Task: estimate the MS0 result for Al3BP4 (P-4m2).
Answer: theoretical energy gap 1.64 eV

Task: estimate the r²SCAN result for the vanadium iridium silicide VIrSi (F-43m, cubic).
Answer: theoretical energy gap 0.48 eV

Task: estimate the HSE06+D3(BJ) result for Ti3SO5 (P31m, trigonal).
Answer: theoretical energy gap 3.35 eV

In the lab, unstrained SiC (4H, P63mc) shows a band gap of 3.25 eV (298 K).
Q: What does HSE06 give for carborundum (Imm2, orthorhombic) (+2.25% biaxial strain in the (010) plane)?
A: The theoretical energy gap is 1.21 eV.

Q: What does HSE06 give for the lead tin oxide Pb3SnO6 (R-3, rhombohedral)?
A: The theoretical energy gap is 1.73 eV.

Q: What does HSE06 give for intermetallic SrIn4 (I4/mmm, tetragonal) (on the lattice of KIn4)?
A: The theoretical energy gap is 0.00 eV.

Task: estimate the PBEsol result for the scandium ruthenium cobalt carbide ScRuCo2C (P4/mmm, tetragonal) (-1% biaxial strain in the (001) plane).
Answer: theoretical energy gap 0.00 eV

Q: What does r²SCAN give for Na2TaNbO6 (Imm2)?
A: The theoretical energy gap is 2.67 eV.

Q: What does HSE06 give for MgCdZn2 (I4/mmm)?
A: The theoretical energy gap is 0.00 eV.

Task: estimate the PBEsol result for LiHgBiF6 (P3) (+0.5% uniaxial strain along [0001]).
Answer: theoretical energy gap 3.06 eV

Task: estimate the r2SCAN+rVV10 result for intermetallic NbRh3 (Pm-3m, cubic) (+1.5% biaxial strain in the (110) plane).
Answer: theoretical energy gap 0.00 eV

Q: What does HISS give for Li3TaSe2Te2 (Cmm2, orthorhombic)?
A: The theoretical energy gap is 3.10 eV.

Q: What does HSE06 give for intermetallic V6AlZn (Amm2, orthorhombic)?
A: The theoretical energy gap is 0.00 eV.

Q: What does evGW@r2SCAN give for Cs6Au4BrCl (I4/mmm)?
A: The theoretical energy gap is 3.48 eV.

Task: estimate the HISS result for the scandium gallium zinc oxide ScGaZnO4 (R3m, rhombohedral) (+0.75% biaxial strain in the (0001) plane).
Answer: theoretical energy gap 5.16 eV

Q: What does r²SCAN give for MoFe3Si2 (P4/mmm) (-0.8% uniaxial strain along [001])?
A: The theoretical energy gap is 0.00 eV.